First-principles data

Formula; Space group; System; Theory; Remark; Result
rutile SnO2; P4_2/mnm, #136; O-site Cl (Cl_O); DD-RSH-CAM; "a further charge may be stable; this method missed its lab check"; "highest stable charge 1 e; lowest stable charge 0.00 e"
unsupported 4-cation-layer ZrO2 (001) slab cleaved from the tetragonal P42/nmc phase; -; indexed on a 3.6 × 3.6 × 5.2 Å cell, bare; one-shot HSE06 on r²SCAN+rVV10 orbitals and geometries; "not checked against measurements; the k-mesh can miss a band edge"; electron affinity (from the bulk band edge, mean of both faces) 2.91 eV